Simulation summary

Task: estimate the PBEsol on HSE06 geometries result for a complex of a substitutional antimony impurity and an interstitial carbon atom in Si (charge +2, spin 1/2, about Cs symmetry, nucleus: Si with 1 C at 1.85 Å and 3 Si at 2.34 to 2.43 Å, 1.85 Å from the atom with the most spin) (remark: another electronic state than HSE06's; the isotropic part lacks core polarization).
Answer: isotropic ²⁹Si hyperfine parameter A_iso 5.85 MHz and axial spin-dipolar term b of the ²⁹Si A-tensor (A∥ = a_iso + 2b) -1.74 MHz